Hf$_{4}$CoPt in I422, tetragonal was studied in DFT-r2SCAN, where its magnitude of the spin contribution to the cobalt magnetic moment in the presence of SOC equals 0.88 Bohr magnetons.

ZrMn$_{3}$Pt$_{12}$ in P4/mmm, tetragonal was studied in DFT-r2SCAN, where its magnitude of the spin contribution to the manganese magnetic moment in the presence of SOC equals 4.08 Bohr magnetons and its total spin moment (SOC included) equals 13.68 μB per formula unit.

Within DFT-r2SCAN, FeNi$_{6}$Sb in P4/mmm, tetragonal is found to have a magnitude of the spin contribution to the iron magnetic moment in the presence of SOC of 3.25 Bohr magnetons.

ClI3U in No. 12 was studied in r2SCAN+rVV10, where its magnitude of the spin contribution to the uranium magnetic moment in the presence of SOC equals 1.77 Bohr magnetons and its total spin moment (SOC included) equals 1.92 μB per formula unit.

Within DFT-r2SCAN, BaRhPuO$_{6}$ in P$\bar{3}$1c, trigonal is found to have a magnitude of the spin contribution to the plutonium magnetic moment in the presence of SOC of 1.21 Bohr magnetons.

Within DFT-r2SCAN, CoNi$_{4}$Ir in P$\bar{1}$, triclinic is found to have a magnitude of the spin contribution to the cobalt magnetic moment in the presence of SOC of 2.11 Bohr magnetons, a magnitude of the spin contribution to the nickel magnetic moment in the presence of SOC of 0.86 Bohr magnetons, a magnitude of the spin contribution to the iridium magnetic moment in the presence of SOC of 0.80 Bohr magnetons and a total spin moment (SOC included) of 5.98 μB per formula unit.

Within DFT-r2SCAN, SrNiIrAs$_{2}$ in I$\bar{4}$m2, tetragonal is found to have a magnitude of the spin contribution to the nickel magnetic moment in the presence of SOC of 0.57 Bohr magnetons, a magnitude of the spin contribution to the iridium magnetic moment in the presence of SOC of 0.25 Bohr magnetons and a total spin moment (SOC included) of 0.97 μB per formula unit.

MnAg$_{4}$Au$_{4}$ in I4/mmm, tetragonal was studied in DFT-r2SCAN, where its magnitude of the spin contribution to the manganese magnetic moment in the presence of SOC equals 4.36 Bohr magnetons.

Within DFT-r2SCAN, LaCeOs$_{2}$P$_{2}$O$_{2}$ in P4mm, tetragonal is found to have a magnitude of the spin contribution to the cerium magnetic moment in the presence of SOC of 0.63 Bohr magnetons.

Fe$_{4}$Ni$_{15}$Pt in P4/mmm, tetragonal was studied in DFT-r2SCAN, where its magnitude of the spin contribution to the iron magnetic moment in the presence of SOC equals 3.15 Bohr magnetons, its magnitude of the spin contribution to the nickel magnetic moment in the presence of SOC equals 0.77 Bohr magnetons, its magnitude of the spin contribution to the platinum magnetic moment in the presence of SOC equals 0.22 Bohr magnetons and its total spin moment (SOC included) equals 22.93 μB per formula unit.

Pa$_{2}$N$_{2}$S in P$\bar{3}$m1, trigonal was studied in DFT-r2SCAN, where its magnitude of the spin contribution to the protactinium magnetic moment in the presence of SOC equals 0.18 Bohr magnetons.

Within r2SCAN+U, Ba2NiPuO6 in Fm-3m is found to have a magnitude of the spin contribution to the nickel magnetic moment in the presence of SOC of 1.63 Bohr magnetons, a magnitude of the spin contribution to the plutonium magnetic moment in the presence of SOC of 2.05 Bohr magnetons and a total spin moment (SOC included) of 3.87 μB per formula unit.

Fe$_{2}$NiAuN in P4/mmm, tetragonal was studied in DFT-r2SCAN, where its magnitude of the spin contribution to the iron magnetic moment in the presence of SOC equals 2.73 Bohr magnetons.

CsUI$_{6}$ in R$\bar{3}$, rhombohedral was studied in r2SCAN+U, where its magnitude of the spin contribution to the uranium magnetic moment in the presence of SOC equals 1.41 Bohr magnetons.

Within DFT-r2SCAN, NaNpO2(CO3) in Pmn21 is found to have a magnitude of the spin contribution to the neptunium magnetic moment in the presence of SOC of 1.49 Bohr magnetons and a total spin moment (SOC included) of 1.93 μB per formula unit.

Within r2SCAN+U+rVV10, Ag$_{3}$MnI$_{2}$Cl$_{6}$ in C2/m, monoclinic is found to have a magnitude of the spin contribution to the silver magnetic moment in the presence of SOC of 0.15 Bohr magnetons, a magnitude of the spin contribution to the manganese magnetic moment in the presence of SOC of 3.98 Bohr magnetons, a magnitude of the spin contribution to the iodine magnetic moment in the presence of SOC of 0.22 Bohr magnetons and a total spin moment (SOC included) of 2.80 μB per formula unit.